Compound  Symmetry  Case  Functional  Remark  Result
Ba2O6RuTa  Fm-3m  Sb_Ta center, sublattice concentration 1/4  PBEsol+DMFT  -  max. long-lived d moment (PM state) 0.893 μB; max. instantaneous d moment 1.377 μB
NbSe2  Cm  Sb substituting for Se (site 2 of 2), 1 in 24  BEEF-vdW  doubtful: it includes the strain energy of another functional's geometry  substitution energy E_sub 1.6 eV
Heusler FeCo2Ge  Fm-3m  Zn substituting for Fe, 1 in 8  r2SCAN+rVV10  doubtful: it includes the strain energy of another functional's geometry  substitution energy E_sub 0.4 eV
Fe5Si3  P63/mcm  Ni substituting for Fe (8-fold site), 1 in 20  PBEsol+DMFT  -  max. long-lived d moment (PM state) 1.088 μB; max. instantaneous d moment 1.996 μB
CaLaCuSe2Te  Cmcm  Cl substituting for Te, 1 in 6  r2SCAN meta-GGA  -  substitution energy E_sub -0.1 eV
F2H3K5  C2/m  (100) facet, 11.1 Å thick layer  GGA-PBEsol  -  surface energy γ 0.4 J m⁻²
S2Se6TaW3  Pmm2  V_W^{0} center (site 2 of 3), supercell of 24 atoms  rVV10  -  average DOS within approximately ±0.4 eV of the Fermi level 0.317 states/eV per atom
GaIn2PSb2  P3m1  -  MACE-MPA-0 (machine-learned potential)  -  cell volume per atom 31 Å³/atom
Ca5As4P4  C2/m  -  r2SCAN meta-GGA  -  lattice constant a 7.039 Å; b 12.19 Å; unit-cell edge length c 7.624 Å
SV2  P4/nmm  ultrathin sheet, layer count 1  r2SCAN+D3(BJ)  -  average DOS within approximately ±0.2 eV of the Fermi level 0.780 states/eV per atom
FO2STl  P21/m  -  DD-PBE0  -  computed energy gap 6.6 eV
BeCrLa3S7  P63  O_i^{0} center, supercell of 24 atoms  r2SCAN+rVV10  not the ground state  total spin moment ms of the cell 6 μB; largest single-site spin moment (m_max) 2.855 μB
Co4Fe3NiPt2  P4mm  V_Ni^{0} center, supercell of 40 atoms  r2SCAN meta-GGA  -  average DOS within approximately ±0.4 eV of the Fermi level 0.489 states/eV per atom; spin polarization ratio near the Fermi energy -49.09 %; total spin moment ms of the cell 71.52 μB; largest single-site spin moment (m_max) 3.164 μB
L12 AgCu3  Pm-3m  (111) facet, 4.3 Å thick layer  EAM (force field)  -  surface energy γ 1.1 J m⁻²
ordered Ga2.5Al0.5NP2  Cm  S_N center (site 1 of 2), sublattice concentration 1/6  HSE06 hybrid DFT  -  computed largest eigenvalue gap in the neighborhood of the Fermi level 1.109 eV; computed gap between the highest occupied and lowest unoccupied levels 0.000 eV
O8Sc2V3  C2/m  (100) facet, 9.9 Å thick layer  r2SCAN meta-GGA  -  magnetic moment 0.4 μB per atom